Computed values

When Nb$_5$Ir$_4$Zn (P4/mmm, #123) is calculated with DFT (r2SCAN), the computed band gap including spin-orbit coupling is 0.00 eV.
We ran r²SCAN+rVV10 on RuIBr2 (Amm2) and found that its computed band gap including spin-orbit coupling is 0.00 eV.
We ran hybrid DFT (HSE06) on Sn3Te4 (C2/m) and found that its computed band gap including spin-orbit coupling is 0.00 eV.
When Pd$_6$Au$_3$Sb (P2$_1$/m, #11) is calculated with hybrid DFT (HSE06), the computed band gap including spin-orbit coupling is 0.00 eV.
We ran DFT (r2SCAN) on IrCuIn$_2$ (Amm2, #38) and found that its computed band gap including spin-orbit coupling is 0.00 eV.
We ran DFT (r2SCAN) on Ba2Ag6AuZn (C2/m) and found that its computed band gap including spin-orbit coupling is 0.00 eV.
We ran DFT (r2SCAN) on Hf$_2$FeAs$_2$ (P6$_3$/mmc, #194) and found that its computed band gap including spin-orbit coupling is 0.00 eV.
When BiRh$_2$O$_5$ (Pnma, #62) is calculated with hybrid DFT (HSE06), the computed band gap including spin-orbit coupling is 0.00 eV.
When TiTa$_5$Nb$_4$ (C2/m, #12) is calculated with DFT (r2SCAN), the computed band gap including spin-orbit coupling is 0.00 eV.
When SrCaPt$_2$Sn$_4$ (Amm2, #38) is calculated with DFT (r2SCAN), the computed band gap including spin-orbit coupling is 0.00 eV.
When KAgSbSe$_3$ (P2$_1$/m, #11) is calculated with r²SCAN+rVV10, the computed band gap including spin-orbit coupling is 0.00 eV.
When GaCr$_4$Te$_8$ (F$\bar{4}$3m, #216) is calculated with r²SCAN+rVV10, the computed band gap including spin-orbit coupling is 0.00 eV.
We ran hybrid DFT (HSE06) on Ba$_3$Bi$_2$CdO$_9$ (P$\bar{3}$m1, #164) and found that its computed band gap including spin-orbit coupling is 0.00 eV.
When Ca$_2$Pd$_4$Bi$_3$ (Cmce, #64) is calculated with DFT (r2SCAN), the computed band gap including spin-orbit coupling is 0.00 eV.
We ran DFT (r2SCAN) on Rh3IrPt4 (C2/m) and found that its computed band gap including spin-orbit coupling is 0.00 eV.
When TaMnGa (Imma) is calculated with DFT (r2SCAN), the computed band gap including spin-orbit coupling is 0.00 eV.